Calculated properties

- KCd(CO$_{3}$)F [P$\bar{6}$c2]: DFT-r2SCAN mean atoms-in-molecules (AIM) basin volume for K 19.2 Å^3, mean atoms-in-molecules (AIM) basin volume for Cd 14.7 Å^3, mean atoms-in-molecules (AIM) basin volume for C 3.5 Å^3, mean atoms-in-molecules (AIM) basin volume for O 14.9 Å^3, mean atoms-in-molecules (AIM) basin volume for F 16.8 Å^3
- Cu$_{2}$Ag$_{3}$In$_{4}$ [C2/m]: DFT-r2SCAN mean atoms-in-molecules (AIM) basin volume for Cu 14.8 Å^3, mean atoms-in-molecules (AIM) basin volume for Ag 19.6 Å^3, mean atoms-in-molecules (AIM) basin volume for In 22.2 Å^3
- NbV$_{2}$Ir [P4$_{2}$/mmc]: DFT-r2SCAN mean atoms-in-molecules (AIM) basin volume for Nb 13.6 Å^3, mean atoms-in-molecules (AIM) basin volume for V 11.1 Å^3, mean atoms-in-molecules (AIM) basin volume for Ir 23.2 Å^3
- CaLa$_{2}$Rh$_{9}$ [R$\bar{3}$m]: DFT-r2SCAN mean atoms-in-molecules (AIM) basin volume for Ca 12.9 Å^3, mean atoms-in-molecules (AIM) basin volume for La 19.8 Å^3, mean atoms-in-molecules (AIM) basin volume for Rh 18.0 Å^3